DFT-r2SCAN gives La4GeSe3 (I4/mmm, #139) a rigidity modulus of 39 GPa and a Young's modulus of elasticity of 99 GPa.